According to HSE06 on r2SCAN geometries, Ir dopant on the Si lattice site at the Shockley partial with 90° between its line and Burgers vector in silicon (space group Fd-3m) (Burgers vector 1/6⟨112⟩, line along ⟨110⟩, glide plane (111), core structure: glide set, with the single-period reconstruction, one defect per 15.4 Å of line) (remark: not checked against measurements) has a ground-state charge of the core-segregated defect with E<sub>F</sub> at the middle of the band gap of -1 e, a most stable charge state in the bulk with the Fermi level at mid-gap of 1 e, an ε(0/-1) − E<sub>VBM</sub>,bulk at the core of 0.38 eV, a (+1/0) transition level above the bulk valence band maximum for the defect in bulk material of 0.61 eV and a (0/-1) transition level above the bulk valence band maximum for the defect in bulk material of 0.93 eV.
According to HSE06 on r2SCAN geometries, In_Si at the Si core of the Frank partial bounding an intrinsic stacking fault in silicon carbide (space group P6<sub>3</sub>mc) (4H polytype, b = 1/4[0001], u = ⟨11-20⟩, stacking-fault plane (0001), lowest-energy core model found, linear defect density 1 per 12.3 Å) (remark: not checked against measurements) has a ground-state charge of the core-segregated defect with E<sub>F</sub> at the middle of the band gap of 0.00 e, a most stable charge state in the bulk with the Fermi level at mid-gap of -1 e, an ε(+1/0) − E<sub>VBM</sub>,bulk at the core of 1.36 eV, an ε(0/-1) − E<sub>VBM</sub>,bulk at the core of 1.86 eV and a (0/-1) transition level above the bulk valence band maximum for the defect in bulk material of 0.36 eV.